Calculated properties

We ran transition-state theory on optB88-vdW//r²SCAN+rVV10 on 1-octanethiol adsorbed on non-crystalline HfO2 with 6.7 surface OH groups per square nanometer (surface cell area 2.39 nm², p = 10 Pa) (remark: not checked against measurements; one patch of a glass that a learned potential made) and found that its log10 θeq of the intact molecule at 250 °C, neglecting reactions is -0.4.